{"compound": "a-HfO2 slab with 6.7 surface OH per nm²", "system": "MoCl5 adsorbed on a full inhibitor layer of acetic acid (bound by AcOH + OH* → C2H3O2* + H2O; 6.7 per nm²), 1.19 nm² cell", "method": "optB88-vdW//r2SCAN+rVV10", "remark": "not checked against measurements; one patch of a glass that a learned potential made", "molecular adsorption energy, E(surface + molecule) − E(surface) − E(molecule) [eV]": -1.38}
{"compound": "a-SiO2 slab with 4.1 surface OH per nm²", "system": "Mo(CO)6 adsorbed on a full inhibitor layer of 1,2,4-triazole (bound by triazole + OH* → C2H2N3* + H2O; 3.4 per nm²), less one molecule per cell,, 1.45 nm² cell", "method": "optB88-vdW//r2SCAN+rVV10", "remark": "not checked against measurements; one patch of a glass that a learned potential made; the slab has a lower form", "molecular adsorption energy, E(surface + molecule) − E(surface) − E(molecule) [eV]": -0.86}